a-In-Ga-O (cation ratio In:Ga = 1:2), O atom (bonded to 3 Ga at 1.85 to 1.88 Å), defect-free, quenched sample 8 by LAK on r2SCAN geometries (remark: such values missed their lab check; a learned potential made the glass) => ¹⁷O C_Q 6.29 MHz
amorphous In-Zn oxide (In:Zn = 5:1), O atom (bonded to 3 In and 1 Zn; 3.14 Å from the defect) at an O vacancy with one H 4.1 Å away (charge +1; as H on metal; the missing O was bonded to 4 In; the metals nearest to the vacant site are In at 2.2 Å, In at 2.3 Å, In at 2.5 Å, In at 2.7 Å and Zn at 2.9 Å) by r²SCAN (remark: such values missed their lab check; a learned potential made the glass) => ¹⁷O C_Q 2.52 MHz, quadrupolar asymmetry 0.47
amorphous In-Zn oxide (In:Zn = 1:5), O atom (bonded to 4 Zn; 3.70 Å from the defect) at an O vacancy with one H 2.3 Å away (charge -1; as H on metal; the missing O was bonded to 1 In and 4 Zn; the metals nearest to the vacant site are Zn at 1.5 Å, Zn at 1.7 Å, Zn at 2.0 Å, Zn at 2.4 Å and In at 2.4 Å) by r²SCAN (remark: such values missed their lab check; a learned potential made the glass; it may ionize in a larger cell; metals trap two of the electrons, and in HSE06 such forms are almost never as stable as charge +1; the sign means little, as η is near 1) => ¹⁷O C_Q 1.77 MHz, quadrupolar asymmetry 0.93
a-In-Ga-O (cation ratio In:Ga = 1:5), O atom (bonded to 1 In and 2 Ga; 3.33 Å from the defect) at interstitial H (charge +1; as a hydroxyl; nearest metals Ga at 2.3 Å, In at 2.6 Å, Ga at 2.7 Å, In at 2.9 Å and In at 2.9 Å) by LAK on r2SCAN geometries (remark: such values missed their lab check; a learned potential made the glass; the sign means little, as η is near 1) => ¹⁷O C_Q 4.94 MHz
amorphous Ga-Zn oxide (Ga:Zn = 5:1), O atom (bonded to 2 Ga and 1 Zn at 1.85 to 1.99 Å), defect-free, quenched sample 6 by r2SCAN with semicore states (remark: such values missed their lab check; a learned potential made the glass) => ¹⁷O C_Q 5.02 MHz
amorphous 2:3:1 indium-gallium-zinc oxide, O atom (neighbours Ga at 1.94 Å (which has 5 O), In at 2.14 Å (6 O), Zn at 2.14 Å (4 O), In at 2.17 Å (6 O); 4.0 Å from the defect) at an O vacancy holding one H (charge +1; as H on metal; the missing O was bonded to 2 Ga and 1 Zn; nearest metals Ga at 1.7 Å, Ga at 1.7 Å, Zn at 2.6 Å, Ga at 3.5 Å and Zn at 3.5 Å) by HSE06 on r2SCAN geometries (remark: such values missed their lab check; a learned potential made the glass; includes a lasting rearrangement of the glass) => ¹⁷O C_Q -1.93 MHz, quadrupolar asymmetry 0.71
amorphous 4:1:1 indium-gallium-zinc oxide, O atom (neighbours In at 2.03 Å (which has 4 O), Zn at 2.07 Å (5 O), In at 2.08 Å (5 O); 2.81 Å from the defect) at an O vacancy (charge 0; the missing O was bonded to 4 In; nearest metals In at 2.0 Å, In at 2.1 Å, In at 2.5 Å, In at 2.7 Å and Ga at 3.4 Å) by r²SCAN (remark: such values missed their lab check; a learned potential made the glass) => ¹⁷O C_Q 5.97 MHz, quadrupolar asymmetry 0.49
amorphous 3:2:1 indium-gallium-zinc oxide, O atom (bonded to 3 In and 1 Ga at 1.90 to 2.36 Å), defect-free, quenched sample 4 by LAK on r2SCAN geometries (remark: such values missed their lab check; a learned potential made the glass) => ¹⁷O C_Q -1.89 MHz
a-Ga-Zn-O (cation ratio Ga:Zn = 2:1), O atom (bonded to 1 Ga and 3 Zn; 3.45 Å from the defect) at an O vacancy with one H 3.0 Å away (charge -1; as H on metal; the missing O was bonded to 2 Ga and 2 Zn; the metals nearest to the vacant site are Ga at 1.1 Å, Ga at 1.7 Å, Zn at 2.5 Å, Ga at 3.2 Å and Zn at 3.4 Å) by LAK on r2SCAN geometries (remark: such values missed their lab check; a learned potential made the glass; metals trap two of the electrons; includes a lasting rearrangement of the glass; the sign means little, as η is near 1) => ¹⁷O C_Q 3.51 MHz
amorphous In-Ga-Zn oxide (In:Ga:Zn = 3:1:1), O atom (bonded to 4 In; 3.55 Å from the defect) at interstitial H (charge +1; as a hydroxyl; nearest metals Zn at 2.4 Å, In at 2.6 Å, In at 2.7 Å, In at 2.8 Å and In at 3.4 Å) by HSE06 on r2SCAN geometries (remark: such values missed their lab check; a learned potential made the glass) => ¹⁷O C_Q -1.82 MHz
amorphous Ga-Zn oxide (Ga:Zn = 1:5), O atom (bonded to 4 Zn; 2.74 Å from the defect) at interstitial H (charge -1; as H on metal; nearest metals Zn at 1.6 Å, Zn at 1.7 Å, Zn at 2.4 Å, Zn at 2.4 Å and Zn at 3.0 Å) by HSE06 on r2SCAN geometries (remark: such values missed their lab check; a learned potential made the glass; usually not the lowest form at this charge) => ¹⁷O C_Q -2.48 MHz
a-In-Zn-O (cation ratio In:Zn = 1:3), O atom (bonded to 2 In and 2 Zn at 1.96 to 2.28 Å), defect-free, quenched sample 7 by LAK on r2SCAN geometries (remark: such values missed their lab check; a learned potential made the glass) => ¹⁷O C_Q 2.94 MHz
a-Ga-Zn-O (cation ratio Ga:Zn = 1:2), O atom (bonded to 2 Ga and 1 Zn; 3.05 Å from the defect) at interstitial H (charge +1; as a hydroxyl; nearest metals Zn at 2.3 Å, Zn at 2.5 Å, Ga at 2.6 Å, Zn at 2.8 Å and Ga at 2.9 Å) by HSE06 on r2SCAN geometries (remark: such values missed their lab check; a learned potential made the glass; includes a lasting rearrangement of the glass) => ¹⁷O C_Q 5.25 MHz
amorphous In-Ga oxide (In:Ga = 3:1), O atom (bonded to 4 In at 2.09 to 2.31 Å), defect-free, quenched sample 8 by r2SCAN with semicore states (remark: such values missed their lab check; a learned potential made the glass) => ¹⁷O C_Q 1.43 MHz
a-In-Zn-O (cation ratio In:Zn = 2:1), O atom (bonded to 4 In; 2.59 Å from the defect) at interstitial H (charge -1; as H on metal; nearest metals In at 1.9 Å, In at 1.9 Å, In at 2.5 Å, In at 3.1 Å and In at 3.4 Å) by LAK on r2SCAN geometries (remark: such values missed their lab check; a learned potential made the glass; the structure isn't a minimum in HSE06; usually not the lowest form at this charge; includes a lasting rearrangement of the glass) => ¹⁷O C_Q 2.87 MHz
amorphous In-Ga-Zn oxide (In:Ga:Zn = 1:2:1), O atom (bonded to 1 Ga and 2 Zn at 1.84 to 1.96 Å), defect-free, quenched sample 8 by r2SCAN with semicore states (remark: such values missed their lab check; a learned potential made the glass) => ¹⁷O C_Q 4.72 MHz
amorphous Ga-Zn oxide (Ga:Zn = 1:1), O atom (bonded to 2 Ga and 1 Zn; 3.38 Å from the defect) at interstitial H (charge -1; as a hydroxyl; nearest metals Zn at 2.2 Å, Zn at 2.4 Å, Ga at 2.5 Å, Ga at 3.0 Å and Ga at 3.0 Å) by r²SCAN (remark: such values missed their lab check; a learned potential made the glass; metals trap two of the electrons; includes a lasting rearrangement of the glass) => ¹⁷O C_Q 4.36 MHz, quadrupolar asymmetry 0.07
amorphous InGaZnO4 (cooled at 3 K/ps), O atom (neighbours Ga at 1.81 Å (which has 4 O), Zn at 1.88 Å (4 O), In at 2.10 Å (5 O); 3.72 Å from the defect) at an O vacancy with one H 3.6 Å away (charge -1; as H on metal; the missing O was bonded to 2 In and 1 Zn; the metals nearest to the vacant site are Zn at 1.4 Å, Ga at 1.5 Å, In at 2.4 Å, Zn at 2.9 Å and Zn at 3.5 Å) by HSE06 on r2SCAN geometries (remark: such values missed their lab check; a learned potential made the glass; metals trap two of the electrons, and in HSE06 such forms are almost never as stable as charge +1) => ¹⁷O C_Q 5.69 MHz, quadrupolar asymmetry 0.39
amorphous 1:4:1 indium-gallium-zinc oxide, O atom (bonded to 1 In, 1 Ga and 1 Zn at 1.86 to 2.05 Å), defect-free, quenched sample 7 by LAK on r2SCAN geometries (remark: such values missed their lab check; a learned potential made the glass) => ¹⁷O C_Q 4.69 MHz
a-In-Zn-O (cation ratio In:Zn = 1:2), O atom (bonded to 3 In and 1 Zn; 2.95 Å from the defect) at an O vacancy (charge 0; the missing O was bonded to 2 In and 2 Zn; nearest metals In at 1.8 Å, Zn at 1.8 Å, Zn at 2.5 Å, In at 2.7 Å and Zn at 3.1 Å) by LAK on r2SCAN geometries (remark: such values missed their lab check; a learned potential made the glass) => ¹⁷O C_Q -1.58 MHz
amorphous 5:1:3 indium-gallium-zinc oxide, O atom (bonded to 2 In and 2 Zn; 3.16 Å from the defect) at interstitial H (charge -1; as a hydroxyl; nearest metals In at 2.3 Å, Zn at 2.5 Å, In at 2.5 Å, In at 2.7 Å and Zn at 3.0 Å) by r²SCAN (remark: such values missed their lab check; a learned potential made the glass; metals trap two of the electrons, and in HSE06 such forms are almost never as stable as charge +1; includes a lasting rearrangement of the glass) => ¹⁷O C_Q 2.06 MHz, quadrupolar asymmetry 0.41
amorphous 1:1:2 indium-gallium-zinc oxide, O atom (bonded to 1 In and 3 Zn; 3.06 Å from the defect) at interstitial H (charge -1; as H on metal; nearest metals Zn at 1.7 Å, Zn at 1.8 Å, Zn at 2.8 Å, Zn at 3.0 Å and In at 3.0 Å) by LAK on r2SCAN geometries (remark: such values missed their lab check; a learned potential made the glass; usually not the lowest form at this charge) => ¹⁷O C_Q 2.14 MHz
amorphous 5:1:6 indium-gallium-zinc oxide, O atom (bonded to 1 In, 1 Ga and 2 Zn; to 1 In and 3 Zn without the defect; 3.46 Å from the defect) at an O vacancy holding one H (charge -1; as H on metal; the missing O was bonded to 4 Zn; nearest metals Zn at 1.8 Å, Zn at 1.9 Å, Zn at 2.1 Å, Zn at 2.1 Å and Ga at 3.5 Å) by LAK on r2SCAN geometries (remark: such values missed their lab check; a learned potential made the glass; it may ionize in a larger cell; metals trap two of the electrons, and in HSE06 such forms are almost never as stable as charge +1; the sign means little, as η is near 1) => ¹⁷O C_Q 2.13 MHz
amorphous 4:2:3 indium-gallium-zinc oxide, O atom (bonded to 3 In; 3.07 Å from the defect) at an O vacancy holding one H (charge -1; as H on metal; the missing O was bonded to 1 In, 1 Ga and 2 Zn; nearest metals Ga at 1.7 Å, Zn at 1.9 Å, Zn at 1.9 Å, In at 2.6 Å and Ga at 3.2 Å) by LAK on r2SCAN geometries (remark: such values missed their lab check; a learned potential made the glass; metals trap two of the electrons, and in HSE06 such forms are almost never as stable as charge +1) => ¹⁷O C_Q 5.52 MHz
amorphous In-Ga-Zn oxide (In:Ga:Zn = 1:3:2), O atom (bonded to 1 In, 1 Ga and 2 Zn; 3.92 Å from the defect) at an O vacancy holding two H (charge 0; as two H on metals; the missing O was bonded to 2 Ga and 2 Zn; nearest metals Zn at 1.9 Å, Ga at 2.0 Å, Ga at 2.1 Å, Zn at 2.4 Å and Zn at 3.4 Å) by r²SCAN (remark: such values missed their lab check; a learned potential made the glass) => ¹⁷O C_Q 4.14 MHz, quadrupolar asymmetry 0.55
a-In-Ga-O (cation ratio In:Ga = 2:1), O atom (bonded to 3 In; 2.92 Å from the defect) at interstitial H (charge -1; as H on metal; nearest metals Ga at 1.6 Å, In at 2.3 Å, In at 2.9 Å, In at 3.5 Å and In at 3.6 Å) by LAK on r2SCAN geometries (remark: such values missed their lab check; a learned potential made the glass; usually not the lowest form at this charge; includes a lasting rearrangement of the glass) => ¹⁷O C_Q 3.97 MHz
amorphous In-Ga-Zn oxide (In:Ga:Zn = 2:1:1), O atom (bonded to 2 In and 1 Ga; 3.60 Å from the defect) at an O vacancy with one H 2.1 Å away (charge -1; as H on metal; the missing O was bonded to 2 In and 1 Ga; the metals nearest to the vacant site are Ga at 1.5 Å, In at 1.7 Å, In at 2.3 Å, Ga at 3.8 Å and In at 3.9 Å) by HSE06 on r2SCAN geometries (remark: such values missed their lab check; a learned potential made the glass; metals trap two of the electrons, and in HSE06 such forms are almost never as stable as charge +1) => ¹⁷O C_Q 3.94 MHz
amorphous In-Ga-Zn oxide (In:Ga:Zn = 1:3:6), O atom (bonded to 4 Zn; 2.61 Å from the defect) at an O vacancy holding two H (charge 0; as two H on metals; the missing O was bonded to 4 Zn; nearest metals Zn at 1.8 Å, Zn at 2.1 Å, Zn at 2.4 Å, Zn at 2.8 Å and Ga at 3.4 Å) by r²SCAN (remark: such values missed their lab check; a learned potential made the glass) => ¹⁷O C_Q 1.82 MHz, quadrupolar asymmetry 0.56
amorphous 2:1:2 indium-gallium-zinc oxide, O atom (bonded to 2 In and 1 Zn; 3.10 Å from the defect) at an O vacancy (charge +2; the missing O was bonded to 1 In, 1 Ga and 1 Zn; nearest metals Zn at 2.7 Å, Zn at 2.7 Å, Ga at 2.8 Å, In at 3.1 Å and Ga at 3.6 Å) by HSE06 on r2SCAN geometries (remark: such values missed their lab check; a learned potential made the glass; includes a lasting rearrangement of the glass) => ¹⁷O C_Q 4.84 MHz
amorphous 2:1:3 indium-gallium-zinc oxide, O atom (bonded to 1 Ga and 3 Zn; 3.18 Å from the defect) at an O vacancy (charge +2; the missing O was bonded to 3 In and 1 Zn; nearest metals In at 2.3 Å, In at 2.3 Å, In at 2.4 Å, Zn at 2.8 Å and Zn at 3.3 Å) by LAK on r2SCAN geometries (remark: such values missed their lab check; a learned potential made the glass) => ¹⁷O C_Q 2.78 MHz
amorphous 3:1:2 indium-gallium-zinc oxide, O atom (bonded to 1 Ga and 3 Zn; 3.12 Å from the defect) at an O vacancy with one H 2.8 Å away (charge -1; as H on metal; the missing O was bonded to 1 In, 1 Ga and 2 Zn; the metals nearest to the vacant site are Ga at 1.5 Å, In at 1.8 Å, Zn at 2.7 Å, Zn at 2.9 Å and Zn at 3.0 Å) by r²SCAN (remark: such values missed their lab check; a learned potential made the glass; it may ionize in a larger cell; metals trap two of the electrons, and in HSE06 such forms are almost never as stable as charge +1) => ¹⁷O C_Q -3.06 MHz, quadrupolar asymmetry 0.86